When the reaction C3H9OSi* + H* → C3H10OSi at a full inhibitor layer of hexamethyldisilazane (bound by SiMe3(NHSiMe3) + H* → SiC3H9* + SiC3H11N; 2.5 per nm²) on amorphous HfO2 with 6.7 OH per nm² (1.19 nm² cell) is calculated with r2SCAN+rVV10 (remark: one patch of a glass that a learned potential made), the Bader charge of the reacting Hf atom at the transition state is 2.73 e and the Bader charge of the reacting H atom at the transition state is 0.64 e.